Simulation summary

| formula | space group | case | functional | remark | E_f [eV] |
|---|---|---|---|---|---|
| FeIrRhPd | P4mm, No. 99 | neutral Fe vacancy, 32-atom cell, from the pure elements | mBEEF | doubtful: it includes the strain energy of another functional's geometry | 1.99 |
| V5B2C | I4/mcm, No. 140 | neutral interstitial B, 32-atom cell, from the pure elements | LAK | doubtful: it includes the strain energy of another functional's geometry | 1.12 |